Computed values

* Co2CrNZn [P4/mmm, tetragonal]: r²SCAN DOS at EF 0.46 per eV per atom
* CuNiSiSr [P-6m2, hexagonal]: r²SCAN DOS at EF 0.45 per eV per atom
* NpAm2N4 [Pbam]: r²SCAN DOS at EF 0.26 per eV per atom
* Mo3Rh2Ir3 [Immm]: r²SCAN DOS at EF 0.68 per eV per atom
* BaLa2Ni9 [R-3m, rhombohedral]: r²SCAN DOS at EF 0.61 per eV per atom
* GaRu6V5 [Cmmm, orthorhombic]: r²SCAN DOS at EF 0.70 per eV per atom
* Y3Sb2As [P-3m1]: r2SCAN+rVV10 DOS at EF 0.11 per eV per atom
* AuCu3Sb4Sr2 [P-4m2, tetragonal]: r²SCAN DOS at EF 0.32 per eV per atom
* FeGe3Y [Cmcm, orthorhombic]: r²SCAN DOS at EF 0.30 per eV per atom
* Ca3In3Pt2 [P-62m, hexagonal]: r²SCAN DOS at EF 0.63 per eV per atom
* CuPd2Zn9 [P-1, triclinic]: r²SCAN DOS at EF 0.26 per eV per atom
* AlIrSc4 [F-43m, cubic]: r²SCAN DOS at EF 0.57 per eV per atom